Simulation summary

BEEF-vdW predicts that AuAg₂SiSe₄ in I-42m, #121 (remark: doubtful: it includes the strain energy of another functional's geometry) has an enthalpy of formation of -0.13 eV per atom.
rSCAN gives Mo6PtAg in Pm-3 a mean density of states in a window of roughly ±0.4 eV centred on EF of 0.901 states/eV per atom.